dipolar dissociation (DD) channel e⁻ + SeO₂F → F⁻ + [SeO₂]⁺ + e⁻ (gas phase) by r2SCAN-D4//ωB97X-D3(BJ) (remark: not checked against measurements) => thermodynamic threshold (T = 0 K) 10.26 eV
aqueous reaction with reactants HF and SiF₃(CH₂SiH₃) and products SiH₃(CH₃) and SiF₄, solutes in molecular (undissociated) form, 1 M in pure water, implicit solvation only by PBE0-D3(BJ)/SMD//B3LYP-D4 (remark: checked against only a few measurements; the continuum hydrates HF too weakly) => free energy of reaction ΔGr (T = 25 °C) -87.0 kJ mol⁻¹